Computed values

Crystal, Symmetry, lab value, Method, Remark, Result
Ba-Zn compound BaZn₅, Pnma, -, r²SCAN, -, ρλ along the worst axis 25.8 ×10⁻¹⁶ Ω m²
CsLi₂ICl₂, P2₁/m, -, r2SCAN+rVV10, -, me*[010] 0.39 m₀; electron m* at 9° relative to [101̄] 0.41 m₀; electron m* at 14° relative to [101] 0.45 m₀
La-Pt-Au compound La₂Pt₃Au₄, Fmmm, -, r²SCAN, -, La 5d PDOS per atom integrated over occupied states 2.2; normalized first moment of the occupied La 5d projected density of states about EF -3.45 eV; La 4f PDOS per atom integrated over occupied states 0.2; normalized first moment of the occupied La 4f projected density of states about EF -2.79 eV; Pt 5d PDOS per atom integrated over occupied states 9.0; normalized first moment of the occupied Pt 5d projected density of states about EF -3.27 eV
Ca-Pd-In-Al compound CaPd₄In₂Al, R3̄m, -, r²SCAN, -, absorptive part of the interband relative permittivity at 3 eV 7.0; absorptive part of the interband relative permittivity at 5 eV 5.2
zirconium chloride (ZrCl₂), P1̄, -, r2SCAN+rVV10, -, Zr 4d PDOS per atom integrated over occupied states 2.8; occupied Zr 4d band centre relative to the VBM -2.29 eV; Cl 3p PDOS per atom integrated over occupied states 5.4; occupied Cl 3p band centre relative to the VBM -4.87 eV
lanthanum silver molybdenum oxide (LaAgMo₂O₈), P3̄m1, -, r2SCAN shifted to the HSE06 gap, -, refractive index extrapolated to infinite wavelength 1.91; high-frequency dielectric constant ε∞ 3.66; index of refraction at 589 nm 1.96; Δn (long-wavelength limit) 0.035; birefringence Δn at 589 nm 0.029; Abbe number 28
half-Heusler LuPtSb, -, -, r²SCAN, -, "Eg (r2SCAN, no SOC) 0.13 eV"
lithium iron neptunium oxide (Li₂Fe₂NpO₆), C2/m, -, r2SCAN+U, -, size of the spin moment per iron atom with spin-orbit interaction included 3.41 μB; size of the spin moment per neptunium atom with spin-orbit interaction included 1.14 μB
rubidium scandium sulfide (RbSc₅S₈), C2/m, -, r2SCAN shifted to the HSE06 gap, -, theoretical excess of the optical onset over the energy gap 0.53 eV; direct-transition absorption onset at α = 10 × 10⁴ cm⁻¹ 3.37 eV; direct optical absorption coefficient α at λ = 589 nm 0.00 per μm; ideal PCE at 0.5 μm absorber thickness (direct transitions only) 4.6 %
Pt6Si5, P21/m, density = 13.373 g/cm³ (X-ray), r²SCAN, -, elastic shear modulus 78.2 GPa; elastic modulus (E) 207 GPa; lateral contraction ratio ν 0.33; mass density 12.9 g/cm3; K 195 GPa; elastic anisotropy index Aᵁ 0.37
PrYCu₂O₂S₂, P4mm, -, HSE, 4f levels left out, theoretical band gap 2.71 eV
strontium silver nickel oxide (SrAg₃Ni₄O₁₂), Im3̄, -, r2SCAN+U, -, position of the highest-frequency peak in the nickel NQR spectrum 2.48 MHz; main component Vzz of the EFG tensor at O -15.4 ×10²¹ V/m²; EFG asymmetry (O) 0.17; magnitude of the O quadrupole coupling constant 9.56 MHz; position of the highest-frequency peak in the oxygen NQR spectrum 2.85 MHz
cesium vanadium bromide (CsVBr₃), P6₃/mmc, -, r2SCAN+U+rVV10 shifted to the HSE06 gap, -, no(589 nm) 1.86; index of refraction for c-polarized light (589 nm) 1.90
strontium cobalt platinum oxide (Sr₂CoPtO₆), P2₁/c, -, r2SCAN+U, -, N(EF) with SOC 0.46 per eV per atom
Y-Zn-Ga compound Y₂Zn₁₅Ga₂, R3̄m, -, r²SCAN, -, absorption cross section per unit volume of a small sphere in water from 400 to 700 nm 7.7 μm²/μm³; absorption cross section per unit volume of a small sphere in water from 700 to 1350 nm 3.6 μm²/μm³
Sc-Co-Al compound Sc₃Co₂Al, P4/mmm, -, r²SCAN, -, plasma frequency 3.40 eV; rms Fermi velocity ⟨v_F²⟩^(1/2) 4.46 ×10⁵ m/s; ρλ 20.2 ×10⁻¹⁶ Ω m²; minimum plasma frequency 0.68 eV; maximum plasma frequency 4.14 eV; ρλ product along the best axis 13.8 ×10⁻¹⁶ Ω m²
rubidium gold bromide (Rb₄AuBr₇), C2/m, -, r2SCAN+rVV10, -, mean atomic volume 37.5 Å^3/atom
A7 P, R3̄m, -, r2SCAN+rVV10, -, P 3p PDOS per atom integrated over occupied states 3.3; normalized first moment of the occupied P 3p projected density of states about EF -5.78 eV
nickel sulfide (Ni₂S), C2/c, -, r²SCAN, -, N_3d(EF) of Ni in states/(eV·Ni atom) 0.66; N_3p(EF) of S in states/(eV·S atom) 0.36
Cs₃AsO₄, Pnma, -, r2SCAN shifted to the HSE06 gap, -, refractive index extrapolated to infinite wavelength 1.68; high-frequency dielectric constant ε∞ 2.81; index of refraction at 589 nm 1.70; Δn (long-wavelength limit) 0.003; birefringence Δn at 589 nm 0.003; Abbe number 49
rubidium thorium rhenium nitride (Rb₂ThRe₂N₆), C2/m, -, r²SCAN, -, formation energy -0.69 eV/atom
strontium palladium bismuth antimonide (Sr₃Pd₄Bi₂Sb₂), P3̄m1, -, r2SCAN+rVV10, -, single-crystal elastic constant C11 119 GPa; single-crystal elastic constant C12 62.0 GPa; single-crystal elastic constant C13 42.3 GPa; single-crystal elastic constant C33 69.6 GPa; single-crystal elastic constant C44 21.8 GPa; single-crystal elastic constant C14 -1.0 GPa
Fe-Co-Rh compound Fe₅CoRh₂, I4/mmm, -, r²SCAN, -, B0 207 GPa
NiAgSn6, R-3, -, r²SCAN, -, reflectivity for light of wavelength 450 nm 77 %; reflectivity for light of wavelength 550 nm 78 %; reflectivity for light of wavelength 633 nm 79 %; reflectivity for light of wavelength 650 nm 79 %